{"compound": "Nb4V2C3", "space_group": "P-3m1", "method": "PBEsol", "E_form [eV atom⁻¹]": -0.49}
{"compound": "ScSb3STe5", "space_group": "R3m", "method": "optB88-vdW", "V/N [Å3/atom]": 31.0}
{"compound": "ordered Mg0.5Zn0.5PbBr4", "space_group": "C2/m", "method": "HSE06+D3(BJ)", "calculated bandgap [eV]": 3.42}
{"compound": "BeOsGe", "space_group": "I4mm", "method": "PBEsol", "lowest zone-center optical phonon frequency (negative if imaginary) [cm⁻¹]": 179.5, "direction-averaged optical dielectric constant": 18.05, "zero-frequency electronic refractive index (directional average)": 4.248}
{"compound": "InCuNi2", "space_group": "P4/mmm", "method": "r2SCAN", "elastic stiffness constant C13 [GPa]": 139.9, "elastic stiffness constant C33 [GPa]": 208.3, "elastic stiffness constant C44 [GPa]": 104.4, "Poisson's ratio from the Hill-averaged bulk and shear moduli": 0.311, "speed of sound (longitudinal, polycrystalline) [km/s]": 5.185, "isotropic aggregate VS [km/s]": 2.713}
{"compound": "Ir5Nb", "space_group": "Cmmm", "method": "r2SCAN", "E_form [eV atom⁻¹]": -0.41}
{"compound": "Al3Ir2Fe", "space_group": "P4/mmm", "method": "HSE06", "remark": "without LO-TO splitting", "maximum zone-center phonon frequency (no LO-TO splitting) [cm⁻¹]": 445}
{"compound": "In3GaS4Te2", "space_group": "Cm", "method": "LDA", "density of states N(E) averaged over approximately EF ± 0.2 eV [states/eV per atom]": 0.097}
{"compound": "ordered Cd0.25Hg0.75Se0.5Te0.5", "space_group": "Cmm2", "method": "revPBE0", "remark": "doubtful: the run may have ended in a false, metastable or unconverged electronic or spin state", "calculated bandgap [eV]": 0.48}
{"compound": "Heusler Co2MnGe", "method": "HSE06", "V/N [Å3/atom]": 11.8}
{"compound": "ordered W0.5Mo0.5Rh", "space_group": "I4/mmm", "method": "rMS-RPBEl", "density of states N(E) averaged over approximately EF ± 0.2 eV [states/eV per atom]": 0.476, "average band velocity magnitude at EF [10⁵ m/s]": 7.170}
{"compound": "rubidium orthovanadate (Rb3VO4)", "space_group": "P-43m", "method": "vdW-DF", "effective mass of electrons [m_0]": 0.74}
{"compound": "Rh2AlSc", "space_group": "Immm", "method": "r2SCAN", "V/N [Å3/atom]": 14.8}
{"compound": "PdMoNb", "space_group": "P4/nmm", "method": "r2SCAN", "V/N [Å3/atom]": 16.2}
{"compound": "Ag3LiI4", "space_group": "I-42m", "system": "+3% (001) biaxial strain, out-of-plane dimension fixed", "method": "PBEsol", "elastic strain energy [meV/atom]": 9.399, "mean biaxial stress (tension positive) [GPa]": 1.418}
{"compound": "ordered Sc0.8In0.2N", "space_group": "I4/m", "method": "PBEsol", "Debye temperature (elastic) [K]": 756.7}
{"compound": "cesium ozonide (CsO3)", "space_group": "P21", "system": "with the lattice vectors of RbO3", "method": "MACE-MPA-0 (machine-learned potential)", "remark": "doubtful: it relaxed to a cell whose proportions differ from the given one's by over 8%", "lowest zone-center optical phonon frequency (negative if imaginary) [cm⁻¹]": 37.65}
{"compound": "CsNdS2", "space_group": "R-3m", "method": "r2SCAN0", "V/N [Å3/atom]": 31.1}
{"compound": "titania (TiO2)", "space_group": "C2/m", "method": "PBEsol", "static relative permittivity": 55.2, "observed": "TiO2 (rutile, P42/mnm): static permittivity = 85 (microwave substrate)"}
{"compound": "ordered SrZr0.5Ti0.5O3", "space_group": "Pm", "method": "PBEsol", "lowest zone-center optical phonon frequency (negative if imaginary) [cm⁻¹]": 53.80}
{"compound": "thallium bismuth sulfide (TlBiS2)", "space_group": "R3m", "system": "with the lattice vectors of TlBiSe2", "method": "HISS", "calculated bandgap [eV]": 1.73, "observed": "unstrained TlBiS2 (R-3m): band gap = 0.4 eV"}
{"compound": "Zn3MnTe4", "space_group": "P-42m", "method": "WC", "remark": "doubtful: it includes the strain energy of another functional's geometry", "E_form [eV atom⁻¹]": -0.26}
{"compound": "ordered Cd0.75Zn0.25Te", "space_group": "Pmm2", "method": "TASK", "effective mass of electrons [m_0]": 0.13}
{"compound": "GaAlCuS3Br", "space_group": "Cm", "system": "[001]–[010] shear strain: +4.5%", "method": "PBEsol", "lowest zone-center optical phonon frequency (negative if imaginary) [cm⁻¹]": 50.38}